With GGA-PBEsol, we obtain for the Si_{Zn} (q = 0) defect (site 3 of 3) in tetragonal ordered SrZn2Ge0.5Si1.5 (space group P-4m2, tetragonal) (calculated in a cell of 30 atoms) a DOS within ~0.4 eV of E_F of 0.217 states/eV per atom. With HSE, we obtain for Lu substituting for Mo in MoP2 (space group Cmc21) (1 in 12) a DOS within ~0.4 eV of E_F of 0.167 states/eV per atom.